Computed values

Task: estimate the r²SCAN+rVV10 result for SiMe4 adsorbed on hydroxylated bixbyite Y2O3(111), with 3.1 bridging OH per nm² (coverage 0.52 per nm², intact).
Answer: shortest H_ads–Y_surf bond distance 2.67 Å and maximum change in Si–C bond length upon adsorption 0.013 Å